First-principles data

formula & space group & method & calculated band gap [eV] \\
\hline
As$_{2}$BaCa$_{2}$ & P$\bar{3}$m1 & DD-r²SCANH with spin-orbit coupling & 2.43 \\
Cl$_{6}$CuInRb$_{2}$ & Fm$\bar{3}$m & r²SCAN & 0.10 \\